DFT results

tetragonal ZnTiN2 (zinc titanium nitride) (P-4m2, #115) by hybrid DFT (HSE06) -> calculated least direct gap 4.02 eV